Computed values

crystal	symmetry	case	method	result
ZnO	-	oxygen–zinc divacancy, charge +2, spin 1, about Cs symmetry, nucleus: Zn with 4 O at 1.90 to 2.00 Å, 4.69 Å from the atom with the most spin	HSE	quadrupole coupling eQVzz/h of ⁶⁷Zn -14.9 MHz; field-gradient asymmetry η 0.05; net spin on the atom (in its Voronoi cell) 0.001 electrons; net s spin on the atom (in its PAW sphere) -0.001 electrons; net d spin on the atom (in its PAW sphere) 0.002 electrons
ZnGaInO4	P2/m	rhodium on the gallium site, Ga and Zn ordered in rows, charge +1, spin 1/2, about Cs symmetry, nucleus: Zn with 4 O at 1.96 to 2.06 Å, 3.42 Å from the atom with the most spin, mean of 2 alike	DD-PBE0 on HSE06 geometries	quadrupole coupling eQVzz/h of ⁶⁷Zn 17.3 MHz; net spin on the atom (in its Voronoi cell) 0.006 electrons